Simulation summary

Cu2HfS3 in P31c, element: Cu, temperature: 600, vacancies: 0 by PET-MAD corrected by r2SCAN, by classical dynamics (remark: from a line fitted to a curved Arrhenius plot) → activation energy of Cu's diffusion in the perfect crystal, in dynamics under a potential corrected by DFT 0.72 eV